First-principles data

Formula; System; measured; Functional; Computed band gap E_g [eV]
zircon-type HfO4Si; +2.4% [100] uniaxial strain; unstrained HfO4Si (amorphous): band gap = 6.0 eV; HSE06@PBE; 7.19